According to the study of adsorption in BEEF-vdW (on RPBE's structures), a (11$\bar{2}$1)-oriented Hf$_{3}$Ru$_{3}$SnAs$_{2}$ surface (No. 189) has a spread of the adsorption energy of O over BEEF-vdW's ensemble of 0.20 eV.
At the the study of adsorption in BEEF-vdW (on RPBE's structures) level, a (0001)-oriented TcIr$_{3}$ surface (No. 194) shows a spread of the adsorption energy of O over BEEF-vdW's ensemble of 0.32 eV, a spread of the adsorption energy of CO over BEEF-vdW's ensemble of 0.12 eV and a spread of the adsorption energy of O less that of CO over BEEF-vdW's ensemble of 0.40 eV.
According to the study of adsorption in BEEF-vdW (on RPBE's structures), a (110)-oriented Co$_{2}$InSn surface (No. 225) has a spread of the adsorption energy of O over BEEF-vdW's ensemble of 0.35 eV.
At the the study of adsorption in BEEF-vdW (on RPBE's structures) level, a (0001)-oriented Sr$_{2}$NiSi surface (No. 160) shows a spread of the adsorption energy of O over BEEF-vdW's ensemble of 0.56 eV.
At the the study of adsorption in BEEF-vdW (on RPBE's structures) level, a (110)-oriented ε-dititanium nitride surface shows a spread of the adsorption energy of O over BEEF-vdW's ensemble of 0.28 eV.
At the the study of adsorption in BEEF-vdW (on RPBE's structures) level, a (0001)-oriented 413 MAX phase AlTi$_{4}$N$_{3}$ surface (slab: large) shows a spread of the adsorption energy of O over BEEF-vdW's ensemble of 0.37 eV.
At the the study of adsorption in BEEF-vdW (on RPBE's structures) level, a (0001)-oriented Mn$_{4}$FeGe$_{3}$ surface (No. 162) shows a spread of the adsorption energy of O over BEEF-vdW's ensemble of 0.25 eV.
At the the study of adsorption in BEEF-vdW (on RPBE's structures) level, a (001)-oriented LiTi$_{4}$N$_{5}$ surface (No. 87) (slab: large) shows a spread of the adsorption energy of O over BEEF-vdW's ensemble of 0.38 eV.
According to the study of adsorption in BEEF-vdW (on RPBE's structures), a (111)-oriented MnNi$_{7}$ surface (No. 225) has a spread of the adsorption energy of O over BEEF-vdW's ensemble of 0.22 eV.
At the the study of adsorption in BEEF-vdW (on RPBE's structures) level, a (010)-oriented Sc$_{5}$Zr$_{4}$N$_{10}$ surface (No. 12) shows a spread of the adsorption energy of O over BEEF-vdW's ensemble of 0.42 eV.
According to the study of adsorption in BEEF-vdW (on RPBE's structures), the (0001) surface plane of ditantalum nitride (Ta$_{2}$N) (No. 162) (slab: large) has a spread of the adsorption energy of O over BEEF-vdW's ensemble of 0.28 eV.
According to the study of adsorption in BEEF-vdW (on RPBE's structures), a (10$\bar{1}$1)-oriented hexagonal tantalum diboride surface has a spread of the adsorption energy of O over BEEF-vdW's ensemble of 0.17 eV.